Computed values

With HSE06, we obtain for a fluorine atom occupying an oxygen lattice site (F_O) in trigonal BaIO6Tl (space group P312) (1-in-18 replacement) a calculated largest gap near EF of 1.497 eV, a calculated energy gap between occupied and unoccupied states of 1.497 eV, a cell spin magnetic moment of 1 μ_B and a maximum local spin moment of 0.229 μ_B.
Calculations on orthorhombic Au2Co2CuHf3 (space group Ama2) with PBEsol yield a DOS near EF (about ±0.4 eV) of 0.679 states/eV per atom and a mixing enthalpy with respect to P-62m Hf3Co2Au3 and P-62m Hf3Co2Cu3 of -7.245 meV/atom.
With r2SCAN, we obtain for a selenium atom occupying an oxygen lattice site (Se_O) (site 2 of 2) in orthorhombic lanthanum gallium oxide (space group Pnma) (1-in-24 replacement) (remark: doubtful: the cells may differ in a second way, such as a distortion that only some of them made, so their differences needn't come from the stated change) a cell length a of 5.612 angstrom, a cell length b of 7.834 angstrom, a c of 5.622 angstrom, an avg. dopant–NN distance (2 neighbors) of 2.299 angstrom and a lattice volume change on a per-atom basis of 4.490 %.
With vdW-DF-C09, we obtain for a phosphorus atom occupying a sulfur lattice site (P_S) (site 2 of 4) in a sheet of Mo3S4Se4Ta (1-in-12 replacement) (remark: doubtful: it includes the strain energy of another functional's geometry) a ΔE_sub of 2.2 eV.
Calculations on the (100) facet of tetragonal GeRu2SiY (space group I4mm) (8.3 Å slab) with PBEsol yield an electron work function of 4.5 eV.
With HISS, we obtain for a (100) thin film of copper(II) niobate (~11 Å thick, indexed on the ordered crystal's axes) (remark: not the ground state) an EA of 3.8 eV.
Calculations on Ta5Nb (space group R-3m) with HSE06 yield a DOS near EF (about ±0.4 eV) of 0.797 states/eV per atom, an isotropic shear modulus μ (Hill approximation) of 62.53 GPa, a Young's modulus (Voigt–Reuss–Hill average) of 170.3 GPa, a Γ-point frequency of the computational cell's topmost phonon branch of 300.9 1/cm, a mixing enthalpy (reference states: Nb and Ta, both in space group Fd-3m) of -20.78 meV/atom and a Voigt-Reuss-Hill Poisson ratio ν_VRH of 0.362.
Calculations on a neutral vacant selenium site (Va_Se) (site 3 of 3) in monoclinic PtSc6Se5 (space group C2/m) (36 atoms per supercell, pure elements as reference) with r2SCAN+SOC (remark: doubtful: it includes the strain energy of another functional's geometry) yield an E_form of 4.6 eV.
With r2SCAN, we obtain for a neutral vacant cobalt site (Va_Co) in cubic Co4HfSc (space group F-43m) (24 atoms per supercell, pure elements as reference) (remark: doubtful: the cells may be in different spin or electronic states, so their differences needn't come from the stated change) an E_form of -0.2 eV.
Calculations on tetragonal Hf2NiZr (space group P4/mmm) with PBEsol yield a DOS near EF (about ±0.4 eV) of 0.898 states/eV per atom.
With r2SCAN, we obtain for the (100) surface of TiPtAu (space group P4/nmm) (10.1 Å film) an average distance from each atom to its closest neighbor of 2.611 angstrom, an extent of the slab's atomic coordinates along the surface normal of 8.519 angstrom and a minimum nearest-neighbour distance of 2.492 angstrom.
With HSE06, we obtain for neutral interstitial oxygen (O_i) in tetragonal HfIrRh2 (space group P4/mmm) (supercell of 32 atoms) a DOS near EF (about ±0.4 eV) of 0.468 states/eV per atom.
Calculations on a neutral Zr-on-Ni antisite (site 2 of 4) in ZrNi8Zn3 (space group P3m1) (36-atom cell) with r2SCAN yield a DOS near EF (about ±0.4 eV) of 0.830 states/eV per atom.
Calculations on a tungsten atom occupying a scandium lattice site (W_Sc) (8-fold site) in orthorhombic CoCu2Sc3 (space group Cmmm) (8.33% W-doped) with r2SCAN yield a DOS near EF (about ±0.4 eV) of 0.635 states/eV per atom, a spin polarization near the Fermi level of 5.46 %, a cell spin magnetic moment of 2.054 μ_B and a maximum local spin moment of 1.166 μ_B.
With r2SCAN, we obtain for a neutral Sr vacancy (12-fold site) in Sr3La3Si4 (space group C2) (30-atom cell) an average nearest-neighbor outward relaxation at the defect site of -0.053 angstrom and a maximum displacement of a host atom from its unrelaxed position of 0.235 angstrom.
Calculations on the (010) facet of monoclinic ordered In0.5Al0.5P0.25Sb0.75 (space group Cm) (4.4 Å slab) with r2SCAN yield a valence band maximum below the vacuum level of 5.4 eV.
With r2SCAN, we obtain for hexagonal Cu3Ni2Pt (space group P-6m2) a calculated band gap of 0.0 eV.
Calculations on Sc3NiAl3Si2 (space group P-62m) with HISS yield a DOS near EF (about ±0.2 eV) of 0.308 states/eV per atom.
Calculations on a neutral vacant fluorine site (Va_F) in cubic FH3K4 (space group Pm-3m) (supercell of 32 atoms) with r2SCAN yield an average nearest-neighbor outward relaxation at the defect site of 0.147 angstrom and a maximum displacement of a host atom from its unrelaxed position of 0.147 angstrom.
With HSE06+D3(BJ), we obtain for hexagonal vanadium(IV) telluride (space group P-6m2) a DOS near EF (about ±0.4 eV) of 0.277 states/eV per atom, a spin polarization near the Fermi level of 32.62 % and a maximum local spin moment of 1.640 μ_B.
With PBEsol, we obtain for the (001) surface of PdBiAs (space group P213) (9.5 Å film) a surface energy of 0.6 J/m2.
With LDA, we obtain for the (010) surface of Sc6GeTe5 (space group C2/m) (18.3 Å film) a DOS near EF (about ±0.2 eV) of 0.713 states/eV per atom.
With HSE12, we obtain for tetragonal As2Ga4NSb (space group I-42m) a calculated Eg (direct) of 1.296 eV.
Calculations on a neutral Pt vacancy (4-fold site) in Y2Pt3CuGe4 (space group P-4m2) (30-atom cell, from the pure elements) with r2SCAN+SOC (remark: doubtful: it includes the strain energy of another functional's geometry) yield an E_form of 2.0 eV.